r²SCAN predicts that an O atom (bonded to 1 In and 2 Zn; 2.85 Å from the defect) at interstitial H (charge +1; as a hydroxyl; nearest metals In at 2.8 Å, Zn at 2.9 Å, In at 3.0 Å, Zn at 3.0 Å and In at 3.1 Å) in amorphous InGaZnO4 of low density (5.24 g/cm³) (remark: such values missed their lab check; a learned potential made the glass; includes a lasting rearrangement of the glass) has an oxygen-17 quadrupolar coupling C_Q of 5.24 MHz and a quadrupolar asymmetry of 0.37.